First-principles data

- TaNb₁₁ (#71), biaxially strained by +0.5% in the (010) plane: PBEsol D(E) averaged from about 0.4 eV below to about 0.4 eV above E_F 1.415 states/eV per atom, elastic strain energy 0.353 meV/atom, mean in-plane stress σ_∥ (positive = tensile) 0.877 GPa
- AlP (aluminium phosphide) (#194): HSE06 atomic volume 19.6 Å3/atom
- Cs₃RbK₂As₂ (#156): PET-MAD-S 1.6 (machine-learned potential) frequency of the lowest Γ-point optical mode (negative values denote imaginary frequencies) 36.02 cm-1
- Mg₃WPd₁₂ (#123): PBEsol D(E) averaged from about 0.4 eV below to about 0.4 eV above E_F 0.724 states/eV per atom